Computed values

Calculations on ScSn2TaO6 in Fm-3m with PBEsol (remark: without LO-TO splitting) yield a highest-frequency Γ mode without LO–TO splitting of 863 1/cm.
Calculations on LuGaCl6 in C2 with TM yield a calculated band gap of 3.79 eV.
Calculations on Mn2CoS2O4 in Cm (uniaxial strain ε = -0.8% along [010]) with LDA yield a DOS near E_F (about ±0.2 eV) of 0.416 states/eV per atom, a spin polarization around the Fermi energy of 66.49 % and a largest single-site spin moment (m_max) of 2.640 μB.
Calculations on FeMg6Ge2 in P-62m with r2SCAN yield an a-axis length of 7.851 Å, a cell length c of 3.151 Å, a mass density of 3.425 g/cm³, a ⟨d_NN⟩ of 2.799 Å, a shortest Mg–neighbor distance in the first coordination shell of 2.702 Å and a longest Mg–X distance (X = first-shell neighbor) of 3.181 Å.